Computed values

r2SCAN with HSE06 band edges predicts that the Vac_Ag defect in Ag₃PSe₄ [Pmn2₁, No. 31] (4b lattice site, (x, y, z) = (0.2, 0.28, 0.38), growth limit where this defect forms most easily) has a defect formation energy at mid-gap of 0.03 eV.